{"formula": "amorphous In-Ga oxide (In:Ga = 1:1)", "case": "Ga atom (bonded to 4 O; 3.47 Å from the defect) at an O vacancy (charge 0; the missing O was bonded to 1 In and 2 Ga; nearest metals In at 1.3 Å, Ga at 1.6 Å, In at 3.5 Å, Ga at 3.5 Å and Ga at 3.5 Å)", "xc": "r2SCAN", "remark": "such values missed their lab check; a learned potential made the glass; includes a lasting rearrangement of the glass; the sign means little, as η is near 1", "quadrupole interaction constant C_Q of the ⁷¹Ga nucleus [MHz]": -9.8, "electric field gradient asymmetry parameter": 0.99}
{"formula": "diamond (110) face with all other surface sites capped by H atoms", "case": "reaction PH3(g) → PH2* + H* (dissociative adsorption) at two bonded surface atoms (bare C and bare C), 1.07 nm² surface cell", "xc": "transition-state theory on rev-vdW-DF2//r2SCAN+rVV10", "remark": "r2SCAN+rVV10 missed its lab check on barriers", "log10 of the reaction rate per free site in s⁻¹ from the gas at 1 Torr and 700 °C": 3.5, "log10 of the reaction rate per free site in s⁻¹ from the gas at 1 Torr and 900 °C": 3.7, "log10 of the reaction rate per free site in s⁻¹ from the gas at 1 Torr and 1100 °C": 3.8}
{"formula": "B1 MgO with 4 substitutional Cd on the Mg sublattice per 16-formula-unit supercell", "case": "SG P1, 1 SQS cell, unstressed", "xc": "HSE06 on r2SCAN+rVV10 geometries", "remark": "not checked against measurements", "theoretical electronic band gap [eV]": 3.57}
{"formula": "reactant complex of the gas-phase ligand exchange NbH3Cp2 + Zn(C2H5)2 → NbH2(C2H5)Cp2 + ZnH(C2H5)", "case": "spin singlet", "xc": "ωB97M-V//ωB97X-D3(BJ)", "remark": "not checked against measurements", "298 K enthalpy referenced to the isolated reactants [kJ/mol]": -45.1}
{"formula": "elementary step *CH3OH → *CH2OH + *H on Rh(111) in the presence of 1.9 adsorbed MeCp per nm²", "case": "surface cell area 1.57 nm²", "xc": "r2SCAN+rVV10//rev-vdW-DF2", "remark": "the same calculation in rev-vdW-DF2 missed its lab check on clean surfaces' barriers; the slab's lower magnetic state isn't used", "barrier height from the adsorbed reactant to the transition state [eV]": 0.56, "reverse Ea relative to isolated adsorbed products [eV]": 0.82}
{"formula": "rearranged form of bare β-Si3N4(0001)", "case": "one impact of a neutral 25 eV Cl atom, incident along the normal, on a line that passes 1.78 Å from N 0.8 Å below the top and 0.46 Å from Si 1.9 Å below the top, slab at 0 K", "xc": "r2SCAN molecular dynamics", "remark": "not checked against measurements; one trajectory, not a mean", "relaxed vertical depth of the Cl left in or on the host, below its highest atom, negative above [angstrom]": -1.4, "number of slab bonds broken and not re-formed between the remaining atoms after relaxation": 0.00}
{"formula": "InGaZnO4", "sg": "P2/m", "case": "Mg on Zn's site next to interstitial F, with its cations ordered, net spin 1 μB at charge 0 and 0 μB at charge -1", "xc": "r2SCAN", "remark": "the same atoms are lower as another defect; such values missed their lab check", "energy of the effective phonon mode at charge 0, 1D configuration coordinate for the 0/-1 transition [meV]": 22, "lattice relaxation energy in charge state -1, starting from the relaxed structure of charge state 0 [eV]": 0.41, "electron–phonon coupling strength (Huang–Rhys factor) in charge state -1, from the geometry of charge state 0": 9.3, "energy of the effective phonon mode at charge -1, 1D configuration coordinate for the 0/-1 transition [meV]": 27, "0 K emission peak width (FWHM) for capture of a CBM electron by the 0 charge state [eV]": 0.36}
{"formula": "pre-reaction complex of the gas-phase ligand exchange WBr5 + Al(C2H5)3 → W(C2H5)Br4 + Al(C2H5)2Br", "case": "2S+1 = 2", "xc": "r2SCAN-D4//ωB97X-D3(BJ)", "remark": "not checked against measurements; strong spin-orbit coupling is left out", "298 K enthalpy referenced to the isolated reactants [kJ/mol]": -40.5}
{"formula": "sphalerite (ZnS)", "case": "Ag_Zn-V_Zn, charge state -1", "xc": "r2SCAN", "remark": "such values missed their lab check, which had only other elements", "initial-state ΔBE(S 2p) vs. defect-free crystal (single atom at r = 1.7 Å from defect center) [eV]": 0.43, "initial-state S 2p core-level binding-energy shift relative to the perfect crystal, averaged over 2 atoms 2.9 Å from the defect center [eV]": -1.34, "initial-state S 2p core-level binding-energy shift relative to the perfect crystal, averaged over 2 atoms 3.1 Å from the defect center [eV]": -0.81, "initial-state Zn 2p core-level binding-energy shift relative to the perfect crystal, averaged over 2 atoms 3.3 Å from the defect center [eV]": -0.79, "initial-state ΔBE(S 2p) vs. defect-free crystal (single atom at r = 3.3 Å from defect center) [eV]": 0.41, "initial-state ΔBE(S 2p) vs. defect-free crystal (single atom at r = 4.1 Å from defect center) [eV]": -0.61}
{"formula": "4H-SiC", "case": "Co_i, 4H polytype, charge state +1, spin S = 2/2, scattering by free carriers excluded, 1·10²⁰ defects per cm³, orientationally averaged", "xc": "HSE06 (partly with r2SCAN force constants) + T-matrix and Boltzmann transport", "remark": "the same calculation in r2SCAN missed its lab check on dopants that give free carriers; the defect's scattering is probably a little low; leaves out scattering by the defect's spin or reorientation", "200 K lattice thermal conductivity [W/m-K]": 342, "400 K lattice thermal conductivity [W/m-K]": 152, "600 K lattice thermal conductivity [W/m-K]": 103}
{"formula": "diamond-cubic Ge", "sg": "Fd-3m", "case": "Pd on Ge's site, at the measured lattice, charge 0, atom: Ge with 1 Pd at 2.38 Å and 3 Ge at 2.40 to 2.46 Å, 2.4 Å from the defect", "xc": "r2SCAN", "remark": "the ground state's spin is unsure", "QTAIM atomic charge of Ge in the ground state [e]": 0.02, "shift in the QTAIM atomic charge of Ge from its value in the defect-free crystal [e]": 0.02}
{"formula": "hexagonal La2O3", "sg": "P-3m1", "case": "Sb on La's site, charge +1, spin 1/2, about C3v symmetry, nucleus: O with 5 La at 2.44 to 2.82 Å, 3.21 Å from the atom with the most spin, mean of 3 alike", "xc": "PBEsol on HSE06 geometries", "remark": "this charge is never the stable one", "¹⁷O isotropic hyperfine coupling constant [MHz]": -6.33, "electron–nuclear dipolar coupling constant T for ¹⁷O (A∥ = A_iso + 2T) [MHz]": -5.00, "CQ(¹⁷O) [MHz]": 0.75, "spin-up minus spin-down electron count in the atom's Voronoi cell [electrons]": 0.038}
{"formula": "fivefold site on the (01-12) surface of GaF3", "case": "ligand transfer F* + AlCl(CH3)2 → Cl* + AlF(CH3)2, which hands Cl to a top Ga atom (originally bonded to 5 F; already with 1 Cl in place of as many F), 2.01 nm² surface cell", "xc": "ωB97M-V//r2SCAN+rVV10", "remark": "r2SCAN+rVV10 missed its lab check on barriers; a higher saddle may lie on the way; no saddle was found; other bonds change too; the ligand ends on another atom", "reaction barrier with respect to the path's starting point [eV]": 1.71}
{"formula": "hydrogen loss from adsorbed SiH2I2 (SiH2I2* → SiHI2* + H*) on the Si-terminated C54-TiSi2(111) slab carrying 10.3 preadsorbed CH3/nm²", "case": "surface cell area 1.36 nm²", "xc": "r2SCAN+rVV10//rev-vdW-DF2", "remark": "the same calculation in rev-vdW-DF2 missed its lab check on clean surfaces' barriers; the layer has a lower arrangement that the search missed; the surface itself rearranges; counts from the reactant's rearranged layer; may include a further rebuilding of the surface; the barrier may be too low, as DFT didn't follow the whole path", "apparent activation barrier, referenced to the gas-phase reactant [eV]": 1.03}
{"formula": "amorphous mixed oxide of indium, gallium and zinc in the atomic proportions 1:3:2", "case": "Ga atom (bonded to 4 O; 3.57 Å from the defect) at interstitial H (charge +1; as a hydroxyl; nearest metals Ga at 2.4 Å, Zn at 2.6 Å, In at 3.0 Å, Ga at 3.1 Å and Zn at 3.3 Å)", "xc": "r2SCAN", "remark": "not checked against measurements; a learned potential made the glass; without the cell's charged background, about 0.2 eV higher per unit of positive charge; with the core hole its sign may differ", "Ga 1s binding energy shift in the initial-state approximation, relative to the Ga mean in the pristine film [eV]": 0.02, "Ga 1s binding energy shift in the initial-state approximation, relative to the same atom without the defect [eV]": 0.17}
{"formula": "(101) face of alpha-cristobalite SiO2 carrying 4.9 hydroxyls per square nanometre as single silanols", "case": "O atom (in C7H9O3Ru; bonded to 2 O) of the adsorbed product of the step O-Ru(EtCp)* + O3 → O-Ru(EtCpO3)* (earlier: Ru(EtCp)(dmpd) binds at O-H and loses dmpd as Hdmpd; dmpd = 2,4-dimethylpentadienyl), coverage = 0.61/nm2", "xc": "PBEsol ΔSCF on r2SCAN+rVV10 geometries", "remark": "not checked against measurements; the product may have lower forms; less sure, as electrons probably drifted into a level that the hole pulls down", "O 1s binding energy shift referenced to O bonded to 2 O in the free O3 molecule [eV]": -7.07}